Simulation summary

According to DFT-r2SCAN, an O atom (bonded to 2 In, 1 Ga and 1 Zn; 3.60 Å from the defect) at an O vacancy (charge +2; the missing O was bonded to 1 In and 2 Ga; nearest metals Ga at 2.1 Å, Ga at 2.2 Å, In at 2.8 Å, In at 3.4 Å and In at 3.5 Å) in amorphous In-Ga-Zn-O (In:Ga:Zn = 3:1:1) (remark: not checked against measurements; a learned potential made the glass; without the cell's charged background, about 0.2 eV higher per unit of positive charge; with the core hole its sign may differ) has an initial-state ΔBE(O 1s) vs. the O mean in the defect-free film of -0.15 eV and an initial-state O 1s core-level binding energy shift relative to the same atom in the defect-free structure of 0.18 eV.